Calculated properties

Substitutional lithium on the copper site (site 1 of 3) in Sn2Cu5Ag (Amm2) (on 1 of 20 sublattice sites) was studied in GGA-PBEsol, where its lattice constant a equals 4.324 Å, its lattice constant b equals 5.631 Å, its lattice constant c equals 9.634 Å, its mean distance from the doped site to its 12 nearest neighbours equals 2.757 Å and its change in volume per atom equals 0.223 %.
Substitutional oxygen on the nitrogen site in Nb3HfC2N2 (P-6m2) (on 1 of 8 sublattice sites) was studied in GGA-PBE, where its lattice constant a equals 3.088 Å, its lattice constant c equals 10.92 Å, its mean distance from the doped site to its 6 nearest neighbours equals 2.301 Å and its change in volume per atom equals 0.210 %.
Within GGA-PBEsol, substitutional nitrogen on the oxygen site in ilmenite-type TiMgO3 (4.17% N substitution) is found to have a lattice constant a of 5.055 Å, a lattice constant c of 13.88 Å, a mean distance from the doped site to its 4 nearest neighbours of 2.084 Å and a change in volume per atom of 0.578 %.
Substitutional gallium on the tin site (site 1 of 2) in Sn2GeSiO8 (Cmm2) (on 1 of 8 sublattice sites) was studied in GGA-PBE, where its lattice constant a equals 6.466 Å, its lattice constant b equals 6.483 Å, its lattice constant c equals 6.032 Å, its mean distance from the doped site to its 6 nearest neighbours equals 2.007 Å and its change in volume per atom equals -1.024 %.
Within r2SCAN+D3(BJ), Mo2W2S5Se3 (Cm) is found to have a lattice constant a of 12.74 Å, a lattice constant b of 3.221 Å, a lattice constant c of 11.15 Å, a density of 7.013 g/cm³, a mean distance to the nearest neighbour of 2.430 Å and a β of the conventional cell of 98.30 °.
Substitutional oxygen on the nitrogen site (site 4 of 4) in Mg2GeSiN4 (P21) (on 1 of 16 sublattice sites) was studied in GGA-PBEsol, where its lattice constant a equals 5.413 Å, its lattice constant b equals 5.104 Å, its lattice constant c equals 6.559 Å, its mean distance from the doped site to its 4 nearest neighbours equals 2.004 Å and its change in volume per atom equals 1.192 %.
Within GGA-PBEsol, substitutional nickel on the iron site in filled skutterudite Fe4LaP12 (12.5% Ni substitution) is found to have a lattice constant a of 7.748 Å, a mean distance from the doped site to its 6 nearest neighbours of 2.275 Å and a change in volume per atom of 0.189 %.
Substitutional selenium on the nitrogen site (site 4 of 6) in Al2InN3 (P3m1) (on 1 of 18 sublattice sites) was studied in GGA-PBEsol, where its lattice constant a equals 3.274 Å, its lattice constant c equals 16.15 Å, its mean distance from the doped site to its 4 nearest neighbours equals 2.467 Å and its change in volume per atom equals 3.584 %.
Within LDA, Ti2FeS4 (C2/m) is found to have a lattice constant a of 12.13 Å, a lattice constant b of 3.297 Å, a lattice constant c of 5.621 Å, a density of 4.636 g/cm³, a mean distance to the nearest neighbour of 2.278 Å and a β of the conventional cell of 116.9 °. Experiment gives Ti2FeS4 (heideite, C2/m) a density of 3.95 g/cm³.
Within GGA-PBE, substitutional aluminum on the silicon site (site 2 of 3) in ordered TiSi0.75Ge0.25 (P2/m) (ε_biaxial = -1%, strain plane (001) in the ordered-cell basis, Al doping level 8.33%) is found to have a lattice constant a of 4.325 Å, a lattice constant b of 3.616 Å, a lattice constant c of 7.697 Å, a mean distance from the doped site to its 12 nearest neighbours of 2.758 Å and a change in volume per atom of 0.446 %.
Within LDA, MoSiC2 (P63mc) is found to have a lattice constant a of 3.070 Å and a lattice constant c of 11.02 Å.
Al substituting for Si in CsCl-type RuSi (Pm-3m) (1 in 16) was studied in GGA-PBEsol, where its lattice constant a equals 2.912 Å, its mean distance from the doped site to its 8 nearest neighbours equals 2.555 Å and its change in volume per atom equals 0.077 %.
GaIn2As3 (F222) was studied in GGA-PBE, where its lattice constant a equals 6.033 Å, its lattice constant b equals 6.034 Å, its lattice constant c equals 18.21 Å, its density equals 5.251 g/cm³, its mean distance to the nearest neighbour equals 2.597 Å and its mean distance from Ga to its 4 nearest neighbours equals 2.535 Å.
Bi3La5 (P63/mcm) was studied in GGA-PBEsol, where its lattice constant a equals 9.601 Å and its lattice constant c equals 6.612 Å.
BiSb3S2Te4 (Cm) was studied in PBE+D3(BJ), where its lattice constant a equals 7.244 Å, its lattice constant b equals 4.179 Å and its lattice constant c equals 19.36 Å.
ordered Sn0.5Si0.5O2 (Pc) was studied in r²SCAN, where its lattice constant a equals 5.236 Å, its lattice constant b equals 5.303 Å, its lattice constant c equals 9.075 Å and its β of the conventional cell equals 125.2 °.
Within GGA-PBEsol, substitutional arsenic on the nitrogen site in cubic AlN (F-43m) (on 1 of 16 sublattice sites) is found to have a lattice constant a of 4.454 Å, a mean distance from the doped site to its 4 nearest neighbours of 2.258 Å and a change in volume per atom of 5.359 %.
Within GGA-PBEsol, GeSi2N4 (I-42d) is found to have a lattice constant a of 6.545 Å and a lattice constant c of 6.637 Å.
L10 FeNi (P4/mmm) was studied in GGA-PBEsol, where its lattice constant a equals 2.469 Å, its lattice constant c equals 3.534 Å, its density equals 8.832 g/cm³, its mean distance to the nearest neighbour equals 2.469 Å and its mean distance from Fe to its 12 nearest neighbours equals 2.479 Å. Experimentally, it has a = 2.533, c = 3.582 Å (tetrataenite, tetraauricupride type, primitive tetragonal cell, Z=1). Experimentally, FeNi (tetrataenite, P4/mmm) has a density of 8.28 g/cm³.
bcc Nb was studied in GGA-PBEsol, where its lattice constant a equals 3.275 Å. Measurements on it find a = 3.3 Å (bcc, 293 K).
Within GGA-PBEsol, substitutional scandium on the hafnium site in HfCaAs2 (R-3m) (biaxially strained by -0.5% in the (0001) plane ({111} in cubic notation), substituted fraction 1/7) is found to have a lattice constant a of 3.868 Å, a lattice constant c of 20.31 Å, a mean distance from the doped site to its 6 nearest neighbours of 2.727 Å and a change in volume per atom of 0.266 %.
Within GGA-PBEsol, AlInPSb (Pmm2) is found to have a lattice constant a of 4.205 Å, a lattice constant b of 4.272 Å and a lattice constant c of 6.007 Å.
Within GGA-PBE, Fe2O3 (R-3c) is found to have a lattice constant a of 4.800 Å, a lattice constant c of 13.37 Å, a density of 5.963 g/cm³, a mean distance to the nearest neighbour of 1.906 Å and a shortest distance between two atoms of 1.906 Å. Measurements on it find a = 5.035, c = 13.824 Å (hematite, powder XRD Rietveld) and a density of 5.2 g/cm³ (hematite, 298 K).
W substituting for Zr in Zr2TaC2N (I4/mmm) (1 in 10) was studied in r²SCAN, where its lattice constant a equals 3.237 Å, its lattice constant c equals 13.69 Å, its mean distance from the doped site to its 6 nearest neighbours equals 2.243 Å and its change in volume per atom equals -1.589 %.